Simulation summary

HSE06 on r2SCAN geometries predicts that a Ga atom (neighbours O at 1.83, 1.89 and 1.90 Å; H at 1.55 Å; nearest metal Zn at 3.06 Å; 1.55 Å from the defect) at interstitial H (charge -1; as H on metal; nearest metals Ga at 1.6 Å, In at 2.9 Å, Zn at 2.9 Å, In at 3.1 Å and Zn at 3.1 Å) in amorphous InGaZnO₄ with a low mass density of 4.75 g cm⁻³ (remark: such values missed their lab check; a learned potential made the glass; the structure isn't a minimum in HSE06; usually not the lowest form at this charge; includes a lasting rearrangement of the glass) has a quadrupole interaction constant C_Q of the ⁷¹Ga nucleus of -26.4 MHz and an EFG asymmetry parameter η of 0.37.

HSE06 on r2SCAN geometries predicts that a Ga atom (neighbours O at 1.82, 1.83, 1.85 and 1.98 Å; nearest metal In at 3.09 Å; 2.33 Å from the defect) at interstitial H (charge +1; as a hydroxyl; nearest metals Ga at 2.3 Å, Zn at 2.5 Å, In at 2.7 Å, Ga at 2.7 Å and Zn at 2.8 Å) in amorphous In-Ga-Zn oxide (In:Ga:Zn = 2:1:1) (remark: such values missed their lab check; a learned potential made the glass) has a quadrupole interaction constant C_Q of the ⁷¹Ga nucleus of 26.1 MHz and an EFG asymmetry parameter η of 0.23.

LAK on r2SCAN geometries predicts that a Ga atom (bonded to 4 O at 1.82 to 1.88 Å) in non-crystalline In–Ga–Zn oxide with [In]:[Ga]:[Zn] = 1:1:4 (defect-free, melt-quenched sample 1) (remark: such values missed their lab check; a learned potential made the glass) has a quadrupole interaction constant C_Q of the ⁷¹Ga nucleus of 15.8 MHz.

r2SCAN gives a Ga atom (bonded to 4 O; 3.67 Å from the defect) (the lower in coupling of 2 such) at an O vacancy holding one H (charge -1; as H on metal; the missing O was bonded to 2 Ga and 2 Zn; nearest metals Ga at 1.8 Å, Zn at 2.6 Å, Zn at 2.8 Å, Zn at 3.3 Å and Zn at 3.4 Å) in amorphous Ga-Zn oxide (Ga:Zn = 1:2) (remark: such values missed their lab check; a learned potential made the glass; metals trap two of the electrons, and in HSE06 such forms are almost never as stable as charge +1; includes a lasting rearrangement of the glass) a quadrupole interaction constant C_Q of the ⁷¹Ga nucleus of -11.3 MHz and an EFG asymmetry parameter η of 0.17.

r2SCAN gives a Ga atom (neighbours O at 1.90, 1.91, 1.97 and 2.02 Å; H at 1.72 Å; nearest metal Ga at 3.11 Å; 1.72 Å from the defect) at an O vacancy holding one H (charge +1; as H on metal; the missing O was bonded to 1 In and 2 Ga; nearest metals Ga at 2.1 Å, Ga at 2.5 Å, In at 3.1 Å, Ga at 3.2 Å and Ga at 3.6 Å) in amorphous In-Ga-O with In:Ga = 2:1 (remark: such values missed their lab check; a learned potential made the glass) a quadrupole interaction constant C_Q of the ⁷¹Ga nucleus of 13.4 MHz and an EFG asymmetry parameter η of 0.15.

r2SCAN predicts that a Ga atom (bonded to 4 O; 3.78 Å from the defect) (the higher in coupling of 2 such) at an O vacancy (charge 0; the missing O was bonded to 3 Ga; nearest metals Ga at 1.4 Å, Ga at 1.6 Å, Ga at 2.3 Å, Zn at 3.2 Å and Ga at 3.3 Å) in amorphous Ga-Zn-O with Ga:Zn = 2:1 (remark: such values missed their lab check; a learned potential made the glass) has a quadrupole interaction constant C_Q of the ⁷¹Ga nucleus of 21.3 MHz and an EFG asymmetry parameter η of 0.63.

r2SCAN gives a Ga atom (neighbours O at 1.92, 1.98, 1.99 and 2.02 Å; H at 1.61 Å; nearest metal Ga at 2.90 Å; 1.61 Å from the defect) at an O vacancy holding one H (charge -1; as H on metal; the missing O was bonded to 3 Ga; nearest metals Ga at 1.9 Å, Ga at 2.0 Å, Ga at 2.6 Å, Ga at 3.2 Å and Ga at 3.4 Å) in amorphous In-Ga-O with In:Ga = 1:5 (remark: such values missed their lab check; a learned potential made the glass; metals trap two of the electrons, and in HSE06 such forms are almost never as stable as charge +1; the sign means little, as η is near 1) a quadrupole interaction constant C_Q of the ⁷¹Ga nucleus of 22.6 MHz and an EFG asymmetry parameter η of 0.94.

HSE06 on r2SCAN geometries predicts that a Ga atom (bonded to 4 O; 3.81 Å from the defect) at an O vacancy holding one H (charge +1; as H on metal; the missing O was bonded to 3 Ga; nearest metals Ga at 1.7 Å, Ga at 1.8 Å, Ga at 2.4 Å, Ga at 3.0 Å and Ga at 3.1 Å) in am-Ga₂O₃ (remark: such values missed their lab check; a learned potential made the glass; includes a lasting rearrangement of the glass) has a quadrupole interaction constant C_Q of the ⁷¹Ga nucleus of -12.4 MHz.